Q: What does transition-state theory on optB88-vdW//r2SCAN+rVV10 give for the reaction [C2H5O]* + Mo(cht)(CO)3 → [C2H5O]Mo(cht)(CO)2* + CO (Mo(cht)(CO)3 = tricarbonyl(cycloheptatriene)molybdenum) at a full inhibitor layer of ethanol (bound by EtOH → C2H5O* + ½ H2; 5.9 per nm²) on clean (110) surface of molybdenum (1.54 nm² surface unit cell, gas-phase pressure of 10 Pa) (remark: not checked against measurements; a spectator ligand has slipped on or left its metal; from a constrained structure, not a true saddle; the constraint may raise the top; with estimated vibrations)?
A: The lg(r_net / s⁻¹) per site, competing pathways excluded, T = 150 °C is -27.7, the lg(r_net / s⁻¹) per site, competing pathways excluded, T = 250 °C is -23.2 and the lg(r_net / s⁻¹) per site, competing pathways excluded, T = 350 °C is -20.2.

Task: estimate the DFT-HSE06 result for wurtzite AlN with Mg on 12.5% of the cation sites and W on 4.17% of the cation sites (stress-free, one quasi-random Al40Mg6W2N48 cell, single domain) (remark: not checked against measurements).
Answer: elastic stiffness coefficient c11 (Voigt notation) 355 GPa, elastic stiffness coefficient c12 (Voigt notation) 134 GPa, elastic stiffness coefficient c13 (Voigt notation) 110 GPa, elastic stiffness coefficient c33 (Voigt notation) 291 GPa and elastic stiffness coefficient c44 (Voigt notation) 109 GPa

Q: What does r2SCAN-D4//ωB97X-D3(BJ) give for the gas-phase reaction HfI4 + C6H5OH → Hf(OC6H5)I3 + HI (second reactant: a molecular model of a phenolic hydroxyl; surface modeled: an oxidised carbon mask, or a resist) (remark: not checked against measurements)?
A: The activation enthalpy at 298 K relative to the separated reactants on the singlet surface is 7.3 kJ mol⁻¹.

Q: What does optB88-vdW//rev-vdW-DF2 give for Ni(cyclo[CCHCHCHCH])(CH₂CHCH₂)* → Ni(CH₂CHCH₂)* + cyclo[CCHCHCHCH]* on the Al/Ni-terminated NiAl(110) surface (remark: this method puts whole depositions too far uphill)?
A: The ΔE_rxn (species adsorbed separately) is 0.23 eV.

Q: What does ωB97M-V//ωB97X-D3(BJ) give for the gas-phase dissociative electron attachment e⁻ + Ga(CH2SiMe3)Cl2 → GaCl2⁻ + CH2SiMe3 (remark: not checked against measurements)?
A: The thermochemical threshold E_th(0 K) is 0.18 eV.

Task: estimate the RPBE//rev-vdW-DF2 result for the reaction IrCp(CO)2* → IrCp(CO)* + CO* on Si-terminated IrSi(011) (axes b < a < c) (remark: the top lies below the separated reactants or products).
Answer: activation energy from the adsorbed reactant -0.13 eV and energy of the activated complex relative to the reactant in the gas phase -0.47 eV

Q: What does LC-ωPBE-D3(BJ)/SMD//B3LYP-D4 with no outer waters give for the aqueous conversion of [Zn(C2H4NO2)2(H2O)2] (octahedral, singlet, ligand bound by 2 amine N and 2 carboxyl O) to [Zn(C2H4NO2)2] (tetrahedral, singlet, ligand bound by 2 amine N and 2 carboxyl O) (balanced by liquid water; ligand, in any protonation state: glycinate) (remark: not checked against measurements)?
A: The standard-state Gibbs free energy change (25 °C) is -15.9 kJ mol⁻¹.

Q: What does optB88-vdW//r2SCAN+rVV10 give for the reaction Ru(chd)(CO)3 → Ru(chd)(CO)2* + CO (Ru(chd)(CO)3 = tricarbonyl(1,3-cyclohexadiene)ruthenium) at a full inhibitor layer of (dimethylamino)trimethylsilane (bound by SiMe3(NMe2) + H* → SiC3H9* + C2H7N; 2.8 per nm²), less one molecule per cell, on amorphous SiO₂ with 4.1×10¹⁴ OH/cm² (surface cell area 1.45 nm²) (remark: not checked against measurements; a product has no bond to the surface, and might desorb; one patch of a glass that a learned potential made; the slab has a lower form)?
A: The ΔE, separated reactants → adsorbed products is 0.59 eV and the E(separated products) − E(separated reactants) is 0.86 eV.

Task: estimate the DD-PBE0 on HSE06 geometries result for a boron-for-carbon substitution in 4H-CSi (No. 186) (4H polytype, charge +1, spin 1, on the quasi-cubic site of C, about Cs symmetry, nucleus: B with 4 Si at 1.93 to 2.01 Å, part of the defect and with the most spin) (remark: the ground state is unsure).
Answer: isotropic ¹¹B hyperfine coupling constant 5.27 MHz, ¹¹B anisotropic hyperfine constant b (A∥ = a + 2b) -9.54 MHz, ¹¹B quadrupolar coupling constant C_Q -1.75 MHz and ∫(ρ↑ − ρ↓) dV over the atom's Voronoi cell 0.524 electrons

Task: estimate the PBE0-D3(BJ)//ωB97X-D3(BJ) result for gaseous Cr(acac)3 (name: tris(acetylacetonato)chromium) (remark: not checked against measurements; a ground state's spin is unsure).
Answer: adiabatic ionization energy (AIE) 7.40 eV, adiabatic electron affinity E_ea 0.29 eV and negative-ion vertical detachment energy 1.91 eV

Task: estimate the scalar-relativistic ωB97M-V result for an isolated system of one neutral zirconium atom and one neutral mercury atom (for the lowest-energy unrestricted determinant found) (remark: unlike r2SCAN's).
Answer: number of unpaired electrons (n_α − n_β) at r = 0.7 Å 2, number of unpaired electrons (n_α − n_β) at r = 0.8 Å 0.00, number of unpaired electrons (n_α − n_β) at r = 1 Å 2, number of unpaired electrons (n_α − n_β) at r = 2.6 Å 2 and number of unpaired electrons (n_α − n_β) at r = 2.8 Å 2

Task: estimate the rev-vdW-DF2//r2SCAN+rVV10 result for the reaction AlCl3(NH3)* + NH3(g) → AlCl3(NH3)2* at a top Al atom (originally bonded to 3 O) on bare alpha-Al₂O₃(0001) (1.37 nm² supercell) (remark: not checked against measurements; a state may be metastable).
Answer: reaction energy for uptake of the ligand -1.25 eV